* MeCHO adsorbed on Ru(0001), with a quarter layer of O in hcp hollows (2×2), coverage 0.99 per nm², intact: r2SCAN+rVV10 shortest bond from adsorbate O to surface Ru 2.13 Å, largest change in C-O bond length on adsorption 0.025 Å, largest change in C-C bond length on adsorption -0.019 Å, largest change in C-H bond length on adsorption -0.011 Å